Computed values

At the TASK level, LiAg<sub>4</sub>F<sub>7</sub> (P1) shows a calculated direct–fundamental bandgap difference (TASK) of 0.08 eV.
According to TASK, CuZn<sub>2</sub>GaS<sub>4</sub> (I-42m) has a calculated direct–fundamental bandgap difference (TASK) of 0.00 eV.
According to TASK, LiCu<sub>2</sub>SbS<sub>4</sub> (I-4) has a calculated direct–fundamental bandgap difference (TASK) of 0.14 eV.
At the TASK level, LaGaO3 (Pm-3m) shows a calculated direct–fundamental bandgap difference (TASK) of 0.27 eV.
According to TASK, LiCuIn<sub>2</sub>S<sub>4</sub> (I-4) has a calculated direct–fundamental bandgap difference (TASK) of 0.00 eV.
According to TASK, Ruddlesden-Popper Ba2SnO4 (I4/mmm) has a calculated direct–fundamental bandgap difference (TASK) of 0.36 eV.
According to TASK, LiHg<sub>2</sub>GaS<sub>4</sub> (I-42m) has a calculated direct–fundamental bandgap difference (TASK) of 0.00 eV.
According to TASK, orthorhombic potassium calcium chloride has a calculated direct–fundamental bandgap difference (TASK) of 0.00 eV.